* HgPtCl₆ (C2/m, No. 12), atomically thin sheet, 1 layer: vdW-DF2 (remark: doubtful: it includes the strain energy of another functional's geometry) formation energy -0.54 eV per atom
* SnSeO₅ (C2/c, No. 15): HSE formation energy -0.99 eV per atom